Crystal & Case & Method & Softest optical mode frequency at q = 0 (negative if unstable) [cm-1] \\
\hline
wurtzite indium(III) nitride & (10$\bar{1}$0) biaxial strain, ε = -2% & PET-OMat-S (machine-learned potential) & 86.02 \\